DFT results

DFT-LDA run on In5AlN3P3 (P3m1), +5.4% shear strain between [0001] and [1-100] finished: computed band gap = 0.0 eV